First-principles data

Formula & Case & Theory & Remark & Shortest adsorbate–surface Mo–Ni distance [Å] & Shortest adsorbate–surface Cl–Ni distance [Å] & Shortest adsorbate–surface O–Ni distance [Å] & Largest Mo-Cl bond length change upon adsorption [Å] & Largest Mo-O bond length change upon adsorption [Å] \\
\hline
MoO$_2$Cl$_2$ on clean Ni(100) & coverage 1.04 per nm², intact & r2SCAN+rVV10 & at best metastable, as a reacted form is lower in r2SCAN+rVV10 & 2.46 & 2.33 & 1.97 & 0.275 & 0.134 \\